Simulation summary

MoIn2SbO8 (space group Cmmm, no. 65), neutral oxygen monovacancy (next to 1 Mo), 24-atom cell, from the pure elements | DFT-LDA (remark: not the ground state; doubtful: it includes the strain energy of another functional's geometry) | formation energy: 4.24 eV